{"formula": "Ru(0001) with 1 ML of H in fcc sites", "case": "surface Ru atom (bonded to 4 H and 9 Ru; 0.1 Å above the adsorbate-free surface's top heavy atom) beside intact adsorbed NH2, θ = 0.99 nm⁻²", "xc": "PBEsol ΔSCF on r2SCAN+rVV10 geometries", "remark": "at best metastable, as a reacted form is lower; a bond of the surface opens", "EB(Ru 3d5/2) (EF = 0, calibrated to one experimental line) [eV]": 279.91, "Ru 3d5/2 CLS relative to the substrate component [eV]": -0.08}
{"formula": "RuAl(110) (clean surface)", "case": "surface Ru atom (bonded to 6 Al and 4 Ru, and to F of the adsorbate; level with the adsorbate-free surface's top heavy atom) beside intact adsorbed TiF4, θ = 1.00 nm⁻²", "xc": "r2SCAN ΔSCF on r2SCAN+rVV10 geometries", "remark": "its lab check passed, but had no case like this; its calibration, in a metal, may not carry over", "EB(Ru 3d5/2) (EF = 0, calibrated to one experimental line) [eV]": 278.70}